DFT results

DFT (r2SCAN) gives a neutral Cr antisite on the Mg site in magnesium chromite (Fd-3m, cubic) (28-atom cell, chemical potentials of the pure elements) (remark: not the ground state) a ΔE_f of 3.43 eV. DFT (PBEsol) gives Ba2PbAs2O8 (P1, triclinic) an electron effective mass m* of 0.39 m_e. DFT (PBE) gives FeNiB2 (Amm2) a magnetic moment of 0.29 μB/atom. DFT (PBEsol) predicts that the (100) face of sodium nitrite (Imm2, orthorhombic) (8.9 Å slab) has a VBM depth below vacuum of 5.40 eV.